{"compound": "cadmium manganese bromide CdMnBr4", "space_group": "R-3m", "system": "Fe-for-Mn substitution, site fraction 1/4", "method": "DD-RSH-CAM", "remark": "doubtful", "calculated maximum bandgap in the neighbourhood of the Fermi energy [eV]": 4.306, "calculated E_gap (HOMO-LUMO) [eV]": 4.306}